TeSe$_{3}$O$_{8}$ (space group Ama2)
functional: rVV10
highest zone-centre vibration of the computed cell: 834.3 cm⁻¹